Computed values

CCHC(O)CHCC adsorbed on the Mo(110) surface | rev-vdW-DF2 | shortest interfacial C–Mo bond, adsorbate C to surface Mo 2.03 Å | shortest interfacial O–Mo bond, adsorbate O to surface Mo 2.08 Å | r_max(C–C), adsorbate-internal bonds 1.46 Å | C-H bond length of the adsorbed species 1.09 Å | C-O bond length of the adsorbed species 1.38 Å